Simulation summary

compound  system  theory  remark  result
a-InGaZnO4 (low density, 5.53 g/cc)  O atom (bonded to 1 In, 1 Ga and 2 Zn; 2.47 Å from the defect) at an O vacancy holding two H (charge 0; as two H on metals; the missing O was bonded to 4 In; nearest metals In at 2.1 Å, In at 2.3 Å, In at 2.3 Å, In at 2.5 Å and Zn at 3.5 Å)  r²SCAN  such values missed their lab check; a learned potential made the glass; the structure isn't a minimum in HSE06  quadrupole coupling C_Q of ¹⁷O 3.31 MHz; field-gradient asymmetry η 0.64
non-crystalline Ga-Zn oxide of metal composition Ga:Zn = 1:2  O atom (bonded to 4 Zn at 1.94 to 2.03 Å), defect-free, melt-quenched sample 2  LAK on r2SCAN geometries  such values missed their lab check; a learned potential made the glass  quadrupole coupling C_Q of ¹⁷O -1.93 MHz